Simulation summary

| formula | symmetry | system | functional | remark | result |
|---|---|---|---|---|---|
| tetragonal intermetallic Mg4CuAl | I422 | - | TM | - | electronic DOS in a window of about ±0.4 eV centered on the Fermi energy 0.372 states/eV per atom |
| WSeS | P-3m1 | 4 + 4 superlattice | r2SCAN+D3(BJ) | doubtful | c-axis κ_lat at 300 K 1.335 W/m-K |
| rhombohedral scandium aluminate | R3c | - | PBEsol | - | Debye temperature from elastic wave velocities 780.4 K |
| hexagonal lanthanum copper nickel antimonide La2CuNiSb2 | P-6m2 | - | r²SCAN | - | E_f -0.94 eV/atom |
| tetragonal intermetallic CuAuSn | I4/mmm | +1.5% biaxial strain in the (001) plane | PET-OMAD-S (machine-learned potential) | - | E(ε) − E(0) 2.996 meV per atom; direction-averaged in-plane stress σ_ip (positive for tension) 1.710 GPa |
| trigonal intermetallic Ni2Ga2Sn | P-3m1 | -4.5% biaxial strain in the (0001) plane, other dimensions held | r²SCAN | - | wavenumber of the lowest-lying optical phonon at the Brillouin zone centre (negative if imaginary) 138.8 cm^-1 |
| orthorhombic intermetallic La3ZnCd | Cmcm | - | HSE06 | - | volume 31.2 A^3/atom |
| Hf2V | P4/nmm | - | PBEsol | - | calculated energy gap 0.00 eV |